polar orthorhombic (Pca21) Hf0.5Zr0.5O2 with Sr on 6.25% of the cation sites and compensating vacancies on 3.12% of the O sites, (001) film at -2% biaxial strain, one quasi-random Hf15Zr15Sr2O62 cell, single domain, axis 1 the long one and 3 along the polarization as counted from fluorite
functional: DFT-PBEsol
remark: not checked against measurements
C44: 84 GPa
C55: 81 GPa
C66: 113 GPa

HfO2 doped with 12.5% V (cation-site basis) in the polar orthorhombic Pca2_1 phase, with 3.12% cation vacancies (cation-site basis) as charge compensation, at zero stress, single quasirandom Hf27V4O64 supercell without domain walls, tensor axes: 1 long axis, 3 along P (P = 0 in fluorite)
functional: DFT-HSE06
remark: not checked against measurements
C44: 74 GPa
C55: 41 GPa
C66: 77 GPa

layered La-doped Pca2₁ ZrO2, La on 12.5% of cation sites filling adjacent cation planes ⊥ b in turn, with compensating vacancies on 3.12% of O sites, stress-free Zr28La4O62 cell, monodomain, 1 = long axis, 3 = polarization direction with fluorite as the nonpolar reference
functional: DFT-PBEsol
remark: not checked against measurements; linear only in small strains
C44: 73 GPa
C55: 60 GPa
C66: 79 GPa

ZrO2 (polar orthorhombic, No. 29) doped with Sc and Ta on 6.25% and 6.25% of the cation sites respectively, at zero stress, single quasirandom Zr28Sc2Ta2O64 supercell without domain walls, tensor axes: 1 long axis, 3 along P (P = 0 in fluorite)
functional: DFT-PBEsol
remark: not checked against measurements
C44: 81 GPa
C55: 83 GPa
C66: 119 GPa

polar orthorhombic (Pca21) Hf0.5Zr0.5O2 with Si on 9.38% of the cation sites, stress-free, one quasi-random Zr15Hf14Si3O64 cell, single domain, axis 1 the long one and 3 along the polarization as counted from fluorite
functional: DFT (LDA)
remark: not checked against measurements
C44: 79 GPa
C55: 67 GPa
C66: 107 GPa

vacancy-compensated La-doped Pca2₁ ZrO2, La on 6.25% of cation sites and vacancies on 1.56% of O sites, single-domain (001) epitaxial film at 0% in-plane biaxial strain, single Zr30La2O63 SQS, 1 ∥ long axis, 3 ∥ polarization defined relative to the fluorite phase
functional: DFT-PBEsol
remark: not checked against measurements
C44: 77 GPa
C55: 72 GPa
C66: 102 GPa

charge-compensated Gd/Si co-doped polar orthorhombic ZrO2 (Pca2_1) with Gd on 12.5% and Si on 6.25% of cation sites and vacancies on 3.12% of O sites, at zero stress, single quasirandom Zr26Gd4Si2O62 supercell without domain walls, tensor axes: 1 long axis, 3 along P (P = 0 in fluorite)
functional: DFT-PBEsol
remark: not checked against measurements; the polar phase is strongly distorted
C44: 53 GPa
C55: 55 GPa
C66: 81 GPa

La- and F-doped o-HfO2 (Pca2₁), La on 6.25% of cation sites and F on 3.12% of anion sites, at zero stress, single quasirandom Hf30La2O62F2 supercell without domain walls, tensor axes: 1 long axis, 3 along P (P = 0 in fluorite)
functional: DFT-PBEsol
remark: not checked against measurements
C44: 84 GPa
C55: 80 GPa
C66: 117 GPa

vacancy-compensated Sr-doped Pca2₁ ZrO2, Sr on 3.12% of cation sites and vacancies on 1.56% of O sites, single-domain (001) epitaxial film at -3% in-plane biaxial strain, single Zr31SrO63 SQS, 1 ∥ long axis, 3 ∥ polarization defined relative to the fluorite phase
functional: DFT-r2SCAN
remark: not checked against measurements
C44: 88 GPa
C55: 93 GPa
C66: 134 GPa

polar orthorhombic (Pca21) HfO2 with La on 3.12% of the cation sites and F on 1.56% of the anion sites, stress-free, one quasi-random Hf31LaO63F cell, single domain, axis 1 the long one and 3 along the polarization as counted from fluorite
functional: DFT-r2SCAN
remark: not checked against measurements
C44: 93 GPa
C55: 89 GPa
C66: 130 GPa

vacancy-compensated Ba-doped Pca2₁ ZrO2, Ba on 3.12% of cation sites and vacancies on 1.56% of O sites, single-domain (111) epitaxial film at 0% in-plane biaxial strain, single Zr31BaO63 SQS, 1 ∥ long axis, 3 ∥ polarization defined relative to the fluorite phase
functional: DFT-PBEsol
remark: not checked against measurements
C44: 79 GPa
C55: 78 GPa
C66: 108 GPa

vacancy-compensated Al-doped Pca2₁ HfO2, Al on 6.25% of cation sites and vacancies on 1.56% of O sites, single-domain (111) epitaxial film at -2% in-plane biaxial strain, single Hf30Al2O63 SQS, 1 ∥ long axis, 3 ∥ polarization defined relative to the fluorite phase
functional: DFT-r2SCAN
remark: not checked against measurements; the polar phase is strongly distorted
C44: 52 GPa
C55: 56 GPa
C66: 63 GPa

polar orthorhombic (Pca21) Hf0.5Zr0.5O2 with uncompensated vacancies on 3.12% of the O sites, stress-free, one quasi-random Hf16Zr16O62 cell, single domain, axis 1 the long one and 3 along the polarization as counted from fluorite
functional: r2SCAN+rVV10
remark: not checked against measurements
C44: 92 GPa
C55: 95 GPa
C66: 134 GPa

Sc- and F-doped o-ZrO2 (Pca2₁), Sc on 12.5% of cation sites and F on 6.25% of anion sites, at zero stress, single quasirandom Zr28Sc4O60F4 supercell without domain walls, tensor axes: 1 long axis, 3 along P (P = 0 in fluorite)
functional: r2SCAN+rVV10
remark: not checked against measurements
C44: 83 GPa
C55: 85 GPa
C66: 117 GPa

vacancy-compensated La-doped Pca2₁ Hf0.5Zr0.5O2, La on 6.25% of cation sites and vacancies on 1.56% of O sites, single-domain (001) epitaxial film at +1% in-plane biaxial strain, single Hf15Zr15La2O63 SQS, 1 ∥ long axis, 3 ∥ polarization defined relative to the fluorite phase
functional: DFT (LDA)
remark: not checked against measurements
C44: 84 GPa
C55: 79 GPa
C66: 109 GPa

polar orthorhombic (Pca21) Hf0.5Zr0.5O2 with Gd on 12.5% of the cation sites and compensating vacancies on 3.12% of the O sites, stress-free, one quasi-random Hf14Zr14Gd4O62 cell, single domain, axis 1 the long one and 3 along the polarization as counted from fluorite
functional: DFT-HSE06
remark: not checked against measurements
C44: 76 GPa
C55: 56 GPa
C66: 96 GPa

polar orthorhombic (Pca21) Hf0.5Zr0.5O2 with Gd on 3.12% of the cation sites and Ta on 3.12% of the cation sites, stress-free, one quasi-random Hf15Zr15GdTaO64 cell, single domain, axis 1 the long one and 3 along the polarization as counted from fluorite
functional: DFT-r2SCAN
remark: not checked against measurements
C44: 90 GPa
C55: 85 GPa
C66: 126 GPa

polar orthorhombic Hf0.25Zr0.75O2 with Ge substituting for 3.12% of the cations, at zero stress, single quasirandom Zr24Hf7GeO64 supercell without domain walls, tensor axes: 1 long axis, 3 along P (P = 0 in fluorite)
functional: DFT (LDA)
remark: not checked against measurements
C44: 85 GPa
C55: 88 GPa
C66: 126 GPa

orthorhombic Pca2₁ HfO2 with Zr on 25% of cation sites, the dopants ordered in consecutive neighbouring cation planes perpendicular to the polar phase's a axis, stress-free Hf24Zr8O64 cell, monodomain, 1 = long axis, 3 = polarization direction with fluorite as the nonpolar reference
functional: DFT-r2SCAN
remark: not checked against measurements
C44: 95 GPa
C55: 92 GPa
C66: 134 GPa

vacancy-compensated La-doped Pca2₁ HfO2, La on 6.25% of cation sites and vacancies on 1.56% of O sites, single-domain (111) epitaxial film at 0% in-plane biaxial strain, single Hf30La2O63 SQS, 1 ∥ long axis, 3 ∥ polarization defined relative to the fluorite phase
functional: DFT (LDA)
remark: not checked against measurements
C44: 90 GPa
C55: 88 GPa
C66: 122 GPa

polar orthorhombic (Pca21) HfO2 with Sc on 12.5% of the cation sites and compensating vacancies on 3.12% of the O sites, (111) film at -2% biaxial strain, one quasi-random Hf28Sc4O62 cell, single domain, axis 1 the long one and 3 along the polarization as counted from fluorite
functional: DFT-r2SCAN
remark: not checked against measurements
C44: 82 GPa
C55: 64 GPa
C66: 109 GPa

vacancy-compensated Sc-doped Pca2₁ HfO2, Sc on 6.25% of cation sites and vacancies on 1.56% of O sites, at zero stress, single quasirandom Hf30Sc2O63 supercell without domain walls, tensor axes: 1 long axis, 3 along P (P = 0 in fluorite)
functional: DFT (LDA)
remark: not checked against measurements
C44: 89 GPa
C55: 94 GPa
C66: 131 GPa

charge-compensated La/Sc co-doped polar orthorhombic Hf0.5Zr0.5O2 (Pca2_1) with La on 3.12% and Sc on 3.12% of cation sites and vacancies on 1.56% of O sites, at zero stress, single quasirandom Hf15Zr15LaScO63 supercell without domain walls, tensor axes: 1 long axis, 3 along P (P = 0 in fluorite)
functional: DFT-HSE06
remark: not checked against measurements
C44: 89 GPa
C55: 79 GPa
C66: 114 GPa

vacancy-compensated Mg-doped Pca2₁ Hf0.5Zr0.5O2, Mg on 3.12% of cation sites and vacancies on 1.56% of O sites, single-domain (001) epitaxial film at +1% in-plane biaxial strain, single Zr16Hf15MgO63 SQS, 1 ∥ long axis, 3 ∥ polarization defined relative to the fluorite phase
functional: DFT (LDA)
remark: not checked against measurements
C44: 83 GPa
C55: 82 GPa
C66: 117 GPa

polar orthorhombic Hf0.5Zr0.5O2 with Si substituting for 6.25% of the cations, at zero stress, single quasirandom Hf15Zr15Si2O64 supercell without domain walls, tensor axes: 1 long axis, 3 along P (P = 0 in fluorite)
functional: DFT (LDA)
remark: not checked against measurements
C44: 69 GPa
C55: 37 GPa
C66: 99 GPa

V- and N-doped o-HfO2 (Pca2₁), V on 3.12% of cation sites and N on 1.56% of anion sites, at zero stress, single quasirandom Hf31VO63N supercell without domain walls, tensor axes: 1 long axis, 3 along P (P = 0 in fluorite)
functional: DFT-r2SCAN
remark: not checked against measurements
C44: 93 GPa
C55: 84 GPa
C66: 129 GPa

charge-compensated La/Sc co-doped polar orthorhombic HfO2 (Pca2_1) with La on 3.12% and Sc on 3.12% of cation sites and vacancies on 1.56% of O sites, at zero stress, single quasirandom Hf30LaScO63 supercell without domain walls, tensor axes: 1 long axis, 3 along P (P = 0 in fluorite)
functional: DFT-PBEsol
remark: not checked against measurements
C44: 87 GPa
C55: 84 GPa
C66: 119 GPa

polar orthorhombic (Pca21) HfO2 with Gd on 12.5% of the cation sites, Ge on 6.25% of the cation sites and compensating vacancies on 3.12% of the O sites, stress-free, one quasi-random Hf26Gd4Ge2O62 cell, single domain, axis 1 the long one and 3 along the polarization as counted from fluorite
functional: DFT-PBEsol
remark: not checked against measurements
C44: 63 GPa
C55: 55 GPa
C66: 88 GPa

vacancy-compensated Mg-doped Pca2₁ ZrO2, Mg on 3.12% of cation sites and vacancies on 1.56% of O sites, single-domain (111) epitaxial film at 0% in-plane biaxial strain, single Zr31MgO63 SQS, 1 ∥ long axis, 3 ∥ polarization defined relative to the fluorite phase
functional: r2SCAN+rVV10
remark: not checked against measurements
C44: 81 GPa
C55: 79 GPa
C66: 115 GPa

vacancy-compensated Co-doped Pca2₁ ZrO2, Co on 3.12% of cation sites and vacancies on 1.56% of O sites, at zero stress, single quasirandom Zr31CoO63 supercell without domain walls, tensor axes: 1 long axis, 3 along P (P = 0 in fluorite)
functional: DFT-PBEsol
remark: not checked against measurements
C44: 75 GPa
C55: 73 GPa
C66: 109 GPa

vacancy-compensated Mg-doped Pca2₁ HfO2, Mg on 3.12% of cation sites and vacancies on 1.56% of O sites, single-domain (001) epitaxial film at +3% in-plane biaxial strain, single Hf31MgO63 SQS, 1 ∥ long axis, 3 ∥ polarization defined relative to the fluorite phase
functional: DFT (LDA)
remark: not checked against measurements
C44: 82 GPa
C55: 64 GPa
C66: 100 GPa

vacancy-compensated Er-doped Pca2₁ Hf0.5Zr0.5O2, Er on 6.25% of cation sites and vacancies on 1.56% of O sites, single-domain (111) epitaxial film at 0% in-plane biaxial strain, single Hf15Zr15Er2O63 SQS, 1 ∥ long axis, 3 ∥ polarization defined relative to the fluorite phase
functional: DFT-r2SCAN
remark: not checked against measurements
C44: 85 GPa
C55: 77 GPa
C66: 114 GPa